DFT results

formula  symmetry  method  bulk modulus [GPa]
Sr2Ni3PtGe4  P-4m2  r2SCAN  96